## one Cl2 molecule on free-standing monolayer h-BN with a triangular 16-atom hole (ten B and six N) whose 12 rim atoms are replaced by O, the relaxed defect's two sides differ, and one is called the upper
rev-vdW-DF2 on r²SCAN+rVV10 geometries results
remark: r2SCAN+rVV10 missed its lab check on the few such cases measured
adsorption energy (in its physisorption well on the way in from above, negative if bound): -0.237 eV

## one He atom on free-standing monolayer hexagonal BN containing one divacancy
RPBE-D3(0) on r²SCAN+rVV10 geometries results
remark: r2SCAN+rVV10 missed its lab check on the few such cases measured
adsorption energy (in its physisorption well, negative if bound): -0.024 eV

## P adsorbate on a stepped Ir(211) slab, 1.4 P/nm², most stable site
BEEF-vdW on rescaled rev-vdW-DF2 geometries results
remark: the same calculation in rev-vdW-DF2 missed its lab check on pure metals
adsorption energy (P taken from gaseous PH3 minus 3/2 H2, negative if exothermic): -2.55 eV

## bare GaAs (001) face with the α variant of the centered 4×4 reconstruction, reaction Sb2(g) → Sb2* (adsorption of a growth species), surface supercell of 1.28 nm²
rev-vdW-DF2//r²SCAN+rVV10 results
remark: not checked against measurements
adsorption energy (negative if bound): -1.78 eV